Simulation summary

BaPbHf$_2$O$_6$ (P4/mmm) / GGA-PBE (remark: doubtful: it includes the strain energy of another functional's geometry) / formation energy -3.02 eV/atom
NbCo$_2$ (Fd$\bar{3}$m) / RPBE (remark: doubtful: it includes the strain energy of another functional's geometry) / formation energy -0.10 eV/atom [lab value: formation enthalpy = -13.7 kcal/mol (298 K)]
In$_2$AlGaSb$_3$As (Amm2) / AM05 / formation energy -0.12 eV/atom
Mn$_2$NiAuAs$_2$ (R3m) / revPBE (remark: doubtful: it includes the strain energy of another functional's geometry) / formation energy -0.07 eV/atom
WMo2VTe8 (Pm) / GGA-PBE (remark: doubtful: it includes the strain energy of another functional's geometry) / formation energy -0.16 eV/atom
LaNbSe$_6$, 2D slab / LDA / formation energy -0.82 eV/atom
TiNb (Pmm2) / GGA-PBE (remark: doubtful: it includes the strain energy of another functional's geometry) / formation energy 0.13 eV/atom
HfCoPdSi$_2$ (Cmme) / GGA-PBEsol / formation energy -0.78 eV/atom